formula & symmetry & system & method & remark & result \\
\hline
AlN glass & - & reaction Al-N + H2O → Al-OH + H-N of one molecule with one Al-N bond, at one 2.04 Å bond picked for a low transition state, with the attacked Al bonded to 4 N, and the leaving N to 4 Al at angles of 87°, 114° and 116° to the bond, with the molecule beside it, before it reacts & r2SCAN+rVV10 & a learned potential made the glass & Bader atomic charge Q of the attacked aluminum centre 2.43 e; Bader charge on the leaving N atom -2.37 e; AIM charge on the oxygen atom from the reactant molecule -1.45 e; Bader charge of the transferred hydrogen 0.63 e \\
SiO2 on the polar faces of 4H-SiC & - & Si atom (bonded to 1 H at 1.49 Å and 3 C at 1.85 to 1.88 Å; bonded to the added H; 0.9 Å into the 4H-SiC from the interface at the Si face (0001) of 4H-SiC) at interstitial H (charge -1; 0.6 Å into the amorphous SiO2 from the interface at the Si face (0001) of 4H-SiC) in a stack & PBEsol ΔSCF on HSE06 geometries & atoms' shifts narrowly missed their lab check; one small model of the interface; the frozen core made Si's shifts 12% too large in test molecules & ΔE$_{B}$(Si 2p) relative to the mean E$_{B}$ inside the 4H-SiC without the defect -0.72 eV; initial-state component of the Si 2p binding-energy shift, referenced to the average peak position inside pristine 4H-SiC -0.94 eV; Si 2p binding energy shift due to final-state effects, relative to the average inside the 4H-SiC with the defect absent 0.22 eV \\
Pd(111) with adsorbed HF and no other surface species or termination layer & - & undissociated, 0.95 molecules/nm² & RPA@PBEsol//r2SCAN+rVV10 & not checked against measurements & adsorption energy, defined as E(adsorbate/surface) − E(surface) − E(free adsorbate) -0.05 eV \\
reactant-side complex (gas-phase oxidative addition, RhCl(PF₃) + H₂O → RhH(OH)Cl(PF₃)) & - & spin triplet & ωB97M-V//ωB97X-D3(BJ) & not checked against measurements & enthalpy change from the free reactants at 298 K -60.1 kJ/mol \\
bare Cu(111) & - & reaction NMe3 → C3H8N* + H* (by C-H scission; NMe3 = trimethylamine), 0.88 nm² cell & rev-vdW-DF2//r2SCAN+rVV10 & not checked against measurements & reaction energy from the separated reactants to the adsorbed products, with the surface annealed 0.06 eV \\
rs-AlN with 27.1 cation% Sc & - & 0 GPa, Al$_{35}$Sc$_{13}$N$_{48}$ quasirandom supercell, single configuration & LDA & the same calculation in HSE06 missed its lab check & calculated band gap (counting any defect levels) 1.43 eV \\
ordered Hf$_{0.5}$Zr$_{0.5}$O$_{2}$ & Pc & tungsten–hydrogen defect pair (W$_\text{Hf}$–H$_\text{i}$), ordered alloy, lowest-energy configuration for each charge state & DD-r2SCAN & the supercell may bias an open shell's anisotropy; not checked against measurements & slope of the defect formation energy versus biaxial strain in the (001) plane (tensile positive) for charge state 0 0 meV/%; dE_f/dε (uniaxial stress ∥ [100], tensile ε > 0, q = 0) 14 meV/% \\
Sn-doped polar orthorhombic Hf$_{0.5}$Zr$_{0.5}$O$_{2}$ (Pca2₁) with Sn on 12.5% of cation sites & - & 0 GPa, Hf$_{14}$Zr$_{14}$Sn$_{4}$O$_{64}$ quasirandom supercell, single configuration & HSE06 & not checked against measurements & calculated band gap (counting any defect levels) 5.49 eV \\